First-principles data

ScAgAlSn (space group Pmmm, No. 47) was studied in HSE12s, where its transverse sound velocity v_t of the polycrystalline aggregate equals 2.670 km/s and its elastic Debye temperature θ_D equals 327.8 K.